freestanding Hf0.5Zr0.5O2 membrane with (101) faces and 8 cation layers, derived from the polar oIII polymorph (Pca2_1), polarization along c, alternating Hf and Zr planes, 2 O per 37 Å² cell on each surface replaced by 2 F each by r²SCAN+rVV10 (remark: not checked against measurements; it may have no barrier to the lower form; only metastable) → spacing between cation layers 1 and 2 (counted from the polarization's positive face) 1.872 Å, spacing between cation layers 2 and 3 (counted from the polarization's positive face) 1.751 Å